Computed values

Calculations on H2O adsorbed on a full inhibitor layer of acetylacetone (enol) (bound by Hacac → C5H7O2* + ½ H2; 2.5 per nm²) on clean (0001) surface of ruthenium (cell footprint 1.57 nm²) with transition-state theory on r2SCAN+rVV10 (remark: this method missed its lab check on layers' densities and losses) yield a Arrhenius activation energy of molecular desorption (250 °C) of 0.54 eV, a log10 of the prefactor of molecular desorption in s⁻¹ (250 °C) of 16.8, a log10 of the rate constant of molecular desorption in s⁻¹ (150 °C) of 10.3, a log10 of the rate constant of molecular desorption in s⁻¹ (250 °C) of 11.6, a log10 of the rate constant of molecular desorption in s⁻¹ (350 °C) of 12.4 and a log10 of the rate constant of molecular desorption in s⁻¹ (450 °C) of 13.0.